Computed values

In3Ag5O4 (Pm) by DFT (PBE) -> mean bond length between the Ag site and its 2 nearest neighbours 2.228 angstrom